r2SCAN+rVV10//rev-vdW-DF2 gives TiH(NH₂)(ads) → TiH(ads) + NH₂(ads) on mixed-terminated (N/Ti) TiN(100) (remark: this method puts whole depositions too far uphill) a reaction energy E_rxn, non-interacting separate adsorbates of 1.83 eV.
r2SCAN+rVV10 gives the band of the Si-O stretch of OH bonded to Si (mixed with the motion of the slab's own bonds; 4 modes per cell) at the reacting site before the step O-H* + SiMe2(NMe2)2 → O-SiMe(NMe2)2* + CH4 on amorphous SiO2 with 4.1 OH per nm² (1.5 nm² cell) (remark: such values missed their lab check in r2SCAN+rVV10; one small patch, and a learned potential made the glass) an intensity-weighted band center in the harmonic approximation of 964 cm⁻¹ and a harmonic band position after H → D exchange of 918 cm⁻¹.